Calculated properties

At the DFT-r2SCAN level, ordered Li3Ta0.5Nb0.5O4 (Pm) shows an energy of mixing from Li3NbO4 and Li3TaO4 in the Pmn21 structure of 0.009 meV/atom.